Calculated properties

- Hf2ZrS2TeSe3 (Cm, no. 8): r2SCAN+D3(BJ) energy of mixing from Hf2ZrS2Se4 and Hf2ZrS2Te4 in the C2/m structure 6.706 meV/atom
- Hf2ZrS2Te3Se (Cm): rMS-RPBEl (remark: doubtful: it includes the strain energy of another functional's geometry) energy of mixing from Hf2ZrS2Se4 and Hf2ZrS2Te4 in the C2/m structure 3.983 meV/atom